Computed values

## InGaZnO4 in a low-density amorphous state at 4.75 g/cm³, Ga atom (bonded to 4 O; 3.88 Å from the defect) at an O vacancy holding one H (charge +1; as H on metal; the missing O was bonded to 2 Ga and 1 Zn; nearest metals Zn at 2.0 Å, Ga at 2.5 Å, Ga at 3.3 Å, In at 3.6 Å and In at 3.7 Å)
r2SCAN results
remark: not checked against measurements; a learned potential made the glass; includes a lasting rearrangement of the glass; without the cell's charged background, about 0.2 eV higher per unit of positive charge; with the core hole its sign may differ
Ga 1s binding energy shift in the initial-state approximation, relative to the Ga mean in the pristine film: 0.18 eV
initial-state Ga 1s core-level binding energy shift relative to the same atom in the defect-free structure: 0.02 eV